Calculated properties

VASP (PBEsol with hybrid band edges) run on 4H-SiC, doped with 10^20.2 cm⁻³ Al, grown at 1800 °C with anion share 0.8 and 10^0 bar of hydrogen (remark: hydrogen from H2 or its compound with the anion, whichever gives it the lower chemical potential; in holes, at the solubility limit) finished: log₁₀ of the upper limit on doping in cm⁻³ = 17.24
Our DFT code (r2SCAN) run on SnSe, doped with 10^20 cm⁻³ Na, grown at 610 °C with anion share 1 (remark: in holes, at the solubility limit) finished: log₁₀ of the upper limit on doping in cm⁻³ = 20.56
VASP (PBEsol) run on Si, doped with 10^18.5 cm⁻³ Ga, grown at 1200 °C (remark: in holes, at the solubility limit) finished: log₁₀ of the upper limit on doping in cm⁻³ = 20.35
Our DFT code (r2SCAN) run on magnesium-doped GaP with a dopant concentration of 10^18.1 cm⁻³, annealed at 500 °C after growth at 1000 °C, an anion share of 0 and a hydrogen partial pressure of 10^−2 bar (remark: in holes, at the solubility limit) finished: log₁₀ of the upper limit on doping in cm⁻³ = 18.78
VASP (PBEsol) run on SnO with Li impurities at 10^17 cm⁻³, grown at 400 °C under conditions corresponding to 1 on a scale from anion-poor (0) to anion-rich (1) (remark: in holes, at the solubility limit) finished: log₁₀ of the upper limit on doping in cm⁻³ = 19.39
Our DFT code (r2SCAN) run on WS2 with 20% MoS2, doped with 10^20.6 cm⁻³ Nb, grown at 700 °C with anion share 1 (remark: in holes, at the solubility limit) finished: log₁₀ of the upper limit on doping in cm⁻³ = 20.35
VASP (PBEsol with hybrid band edges) run on BP with Be impurities at 10^20.35 cm⁻³, grown at 1100 °C under conditions corresponding to 0.8 on a scale from anion-poor (0) to anion-rich (1) (remark: in holes, at the solubility limit) finished: log₁₀ of the upper limit on doping in cm⁻³ = 18.26
Our DFT code (r2SCAN) run on gallium-doped germanium grown at 900 °C with a dopant concentration of 10^20 cm⁻³ (remark: in holes, at the solubility limit) finished: log₁₀ of the upper limit on doping in cm⁻³ = 20.94
VASP (PBEsol with hybrid band edges) run on SnS, doped with 10^18.6 cm⁻³ Na, grown at 360 °C with anion share 1 (remark: in holes, at the solubility limit) finished: log₁₀ of the upper limit on doping in cm⁻³ = 19.89
VASP (PBEsol) run on GaAs, doped with 10^20.3 cm⁻³ Be and 10^18.2 cm⁻³ Te, grown at 600 °C with anion share 0.55 and 10^0 bar of hydrogen (remark: in holes, at the solubility limit) finished: log₁₀ of the upper limit on doping in cm⁻³ = 20.54
VASP (PBEsol with hybrid band edges) run on BP–BAs alloy (40% BAs) doped with Be to 10^18.5 cm⁻³, grown at 900 °C, anion share 0.4 and a hydrogen partial pressure of 10^−3 bar, with a post-growth anneal at 575 °C (remark: in holes, at the solubility limit) finished: log₁₀ of the upper limit on doping in cm⁻³ = 18.57
Our DFT code (r2SCAN) run on solid solution of 50 mol% WS2 in MoS2, Ta-doped at a level of 10^20.61 cm⁻³, after growth at 1100 °C with anion share 0.8 (remark: in holes, at the solubility limit) finished: log₁₀ of the upper limit on doping in cm⁻³ = 20.84
VASP (PBEsol with hybrid band edges) run on GaP–GaAs alloy (25% GaAs) doped with Be to 10^17.25 cm⁻³, grown at 800 °C, anion share 0.4 and a hydrogen partial pressure of 10^−1 bar, with a post-growth anneal at 475 °C (remark: in holes, at the solubility limit) finished: log₁₀ of the upper limit on doping in cm⁻³ = 19.21
Our DFT code (r2SCAN) run on WSe2 with Ta impurities at 10^19.3 cm⁻³, grown at 650 °C under conditions corresponding to 0.6 on a scale from anion-poor (0) to anion-rich (1) (remark: in holes, at the solubility limit) finished: log₁₀ of the upper limit on doping in cm⁻³ = 20.64
VASP (PBEsol with hybrid band edges) run on GaSb–AlSb alloy (40% AlSb) doped with Zn to 10^19.1 cm⁻³, grown at 520 °C, anion share 0.5 and a hydrogen partial pressure of 10^−3 bar, with a post-growth anneal at 350 °C (remark: in holes, at the solubility limit) finished: log₁₀ of the upper limit on doping in cm⁻³ = 19.78